PBEsol ΔSCF on r2SCAN+rVV10 geometries gives a C atom (bonded to 3 H and N; one of 10 alike) of intact adsorbed Ta(NMe2)5 on bare Si(100), with buckled dimers (p(2×2)) (coverage 0.85 per nm²) (remark: not checked against measurements; partly dissociated, with a bond stretched by over 18%; at best metastable, as a reacted form is lower) a core-level C 1s binding-energy shift (relative to C bonded to 3 H and N in gaseous Ta(NMe2)5) of 1.08 eV.
HSE06 ΔSCF on r2SCAN+rVV10 geometries gives a C atom (in C3H8N; bonded to 3 H and N; one of 2 alike) of reacted Hf(NEtMe)4 (split into C6H16HfN2 (on O and Si) and 2 × C3H8N (on Si)) on dried amorphous SiO2 surface with strained, exposed Si and a free OH density of 1.4 nm⁻² (coverage 0.69 per nm²) (remark: not checked against measurements; one small patch, and a learned potential made the glass; the surface is metastable, as it has a lower form; other products may be lower) a core-level C 1s binding-energy shift (relative to C bonded to 3 H and N in gaseous Hf(NEtMe)4) of 0.14 eV.
RPBE ΔSCF on r2SCAN+rVV10 geometries predicts that a C atom (in CH3; bonded to 3 H, and to Ir of the surface) of the adsorbed product of the step Pt(MeCp)Me3 → Pt(MeCp)Me2* + Me* on pristine Ir(111) (coverage 0.98 per nm²) (remark: not checked against measurements; the product may have lower forms) has a core-level C 1s binding-energy shift (relative to C bonded to 3 H and C in gaseous Pt(MeCp)Me3, after adding the adsorbate-free surface's work function) of -2.45 eV.
r2SCAN ΔSCF on r2SCAN+rVV10 geometries gives a C atom (in C13H17HfO; bonded to 3 H and C; C-C 1.49 Å) of reacted Hf(MeCp)2Me(OMe) (split into C13H17HfO (on Ru) and CH3 (on Ru)) on bare Ru(0001) (coverage 0.63 per nm²) (remark: not checked against measurements; other products may be lower) a core-level C 1s binding-energy shift (relative to C bonded to 3 H and C in gaseous Hf(MeCp)2Me(OMe), after adding the adsorbate-free surface's work function) of -0.55 eV, an initial-state part of the C 1s shift (relative to C bonded to 3 H and C in gaseous Hf(MeCp)2Me(OMe), after adding the adsorbate-free surface's work function) of 1.45 eV and a final-state (screening) part of the C 1s shift (relative to C bonded to 3 H and C in gaseous Hf(MeCp)2Me(OMe), after adding the adsorbate-free surface's work function) of -2.00 eV.
PBEsol ΔSCF on r2SCAN+rVV10 geometries gives a C atom (in C10H10Hf; bonded to H, 2 C and Hf; one of 7 alike) of reacted HfCp2Me2 (split into C10H10Hf (on W) and 2 × CH3 (on W)) on pristine W(110) (coverage 0.88 per nm²) (remark: not checked against measurements; other products may be lower) a core-level C 1s binding-energy shift (relative to C bonded to H, 2 C and Hf in gaseous HfCp2Me2, after adding the adsorbate-free surface's work function) of -0.62 eV.
r2SCAN ΔSCF on r2SCAN+rVV10 geometries gives a C atom (in C3H7Cl2Si; bonded to 2 H and 2 C) of the adsorbed product of the step O-H* + Si(nPr)Cl3 → O-Si(nPr)Cl2* + HCl on hydroxylated monoclinic HfO2(-111) surface (2.3 terminal OH/nm², 2.3 bridging OH/nm²) (coverage 0.76 per nm²) (remark: not checked against measurements; the product may have lower forms) a core-level C 1s binding-energy shift (relative to C bonded to 2 H and 2 C in gaseous Si(nPr)Cl3) of -1.71 eV, an initial-state part of the C 1s shift (relative to C bonded to 2 H and 2 C in gaseous Si(nPr)Cl3) of -0.80 eV and a final-state (screening) part of the C 1s shift (relative to C bonded to 2 H and 2 C in gaseous Si(nPr)Cl3) of -0.91 eV.
r2SCAN ΔSCF on r2SCAN+rVV10 geometries predicts that a C atom (in CH3; bonded to 3 H, and to Al of the surface) of reacted AlMe3 (split into C2H6Al (on Al and N) and CH3 (on Al)) on clean AlN(10-10) surface (coverage 1.08 per nm²) (remark: not checked against measurements; other products may be lower) has a core-level C 1s binding-energy shift (relative to C bonded to 3 H and Al in gaseous AlMe3) of -1.69 eV, an initial-state part of the C 1s shift (relative to C bonded to 3 H and Al in gaseous AlMe3) of -0.26 eV and a final-state (screening) part of the C 1s shift (relative to C bonded to 3 H and Al in gaseous AlMe3) of -1.43 eV.
HSE06 ΔSCF on r2SCAN+rVV10 geometries predicts that a C atom (in CH3; bonded to 3 H, and to Al of the surface) of reacted SiMe3F (split into C2H6FSi (on Al and O) and CH3 (on Al)) on clean (0001)-oriented α-Al2O3 surface (coverage 0.73 per nm²) (remark: not checked against measurements; other products may be lower) has a core-level C 1s binding-energy shift (relative to C bonded to 3 H and Si in gaseous SiMe3F) of -1.92 eV.
PBEsol ΔSCF on r2SCAN+rVV10 geometries predicts that a C atom (bonded to 3 H and Si; one of 3 alike) of intact adsorbed SiMe3(NMe2) on clean RuAl(110) surface (coverage 1.00 per nm²) (remark: not checked against measurements; the hole is probably overscreened in this small cell; a charge-transfer final state, so the main line may lie higher) has a core-level C 1s binding-energy shift (relative to C bonded to 3 H and Si in gaseous SiMe3(NMe2), after adding the adsorbate-free surface's work function) of 0.21 eV.
r2SCAN ΔSCF on r2SCAN+rVV10 geometries gives a C atom (bonded to 2 H and 2 C) of intact adsorbed EtCOOH on pristine Cu(111) (coverage 1.14 per nm²) (remark: not checked against measurements; the hole is probably overscreened in this small cell; a charge-transfer final state, so the main line may lie higher) a core-level C 1s binding-energy shift (relative to C bonded to 2 H and 2 C in gaseous EtCOOH, after adding the adsorbate-free surface's work function) of -0.34 eV and a final-state (screening) part of the C 1s shift (relative to C bonded to 2 H and 2 C in gaseous EtCOOH, after adding the adsorbate-free surface's work function) of -1.46 eV.
r2SCAN ΔSCF on r2SCAN+rVV10 geometries predicts that a C atom (bonded to 2 H and 2 C; C-C 1.51 to 1.52 Å) of intact adsorbed BuNH2 on pristine Mo(110) (coverage 0.89 per nm²) (remark: not checked against measurements) has a core-level C 1s binding-energy shift (relative to C bonded to 2 H and 2 C in gaseous BuNH2, 1.52 and 1.53 Å from its heavy neighbours, after adding the adsorbate-free surface's work function) of -0.71 eV, an initial-state part of the C 1s shift (relative to C bonded to 2 H and 2 C in gaseous BuNH2, 1.52 and 1.53 Å from its heavy neighbours, after adding the adsorbate-free surface's work function) of 1.67 eV and a final-state (screening) part of the C 1s shift (relative to C bonded to 2 H and 2 C in gaseous BuNH2, 1.52 and 1.53 Å from its heavy neighbours, after adding the adsorbate-free surface's work function) of -2.38 eV.
HSE06 ΔSCF on r2SCAN+rVV10 geometries predicts that a C atom (in C2H6Al; bonded to 3 H and Al; one of 2 alike) of reacted AlMe3 (split into C2H6Al (on O) and CH3 (on Ga)) on amorphous InGaZnO4 surface with OH at an areal density of 6.9 nm⁻² (coverage 0.86 per nm²) (remark: not checked against measurements; one small patch, and a learned potential made the glass; the surface is metastable, as it has a lower form; other products may be lower) has a core-level C 1s binding-energy shift (relative to C bonded to 3 H and Al in gaseous AlMe3) of -1.20 eV.